Simulation summary

When NiCo5 (P-62m) is calculated with PBEsol, the average DOS within approximately ±0.4 eV of the Fermi level is 0.928 states/eV per atom, the spin polarization around the Fermi energy is -51.10 % and the highest spin magnetic moment among all atomic sites is 1.656 μB.

When a (10-10) thin film of Zn3PtY3Si2 (approximately 12 Å thick, indexed in the unit cell of the ordered structure) is calculated with AM05, the average DOS within approximately ±0.2 eV of the Fermi level is 0.495 states/eV per atom.

When a Bi substitutional on Zn in ZnSr2S3 (Pnma) (1-in-8 replacement) is calculated with HSE06, the calculated widest band gap in the vicinity of the Fermi level is 1.893 eV and the calculated E_gap (HOMO-LUMO) is 0.000 eV.

When a Pd substitutional on Rh (next to 4 Mg, 6 Rh and 4 Ti) in Rh3Ti2Mg (P4/mmm) (1-in-12 replacement) is calculated with r2SCAN, the average DOS within approximately ±0.4 eV of the Fermi level is 0.797 states/eV per atom.

When Na substituting for Sc in rock-salt ScS (Fm-3m) (1 in 16) is calculated with PET-OMat-S (machine-learned potential), the substitution energy E_sub is 0.53 eV.

We ran r2SCAN on Nb8CN4 (P4/mmm) and found that its cell parameter a is 4.360 Å and its c lattice constant is 8.791 Å.

When ordered Sn0.5Ge0.5Te (100) (Fdd2) (15.1 Å thick) is calculated with HISS+SOC, the E_vac − E_VBM is 4.78 eV.

We ran PBEsol on a N substitutional on C in In2Ni6C (P4/mmm) (1-in-4 replacement) and found that its substitution energy E_sub is -0.21 eV.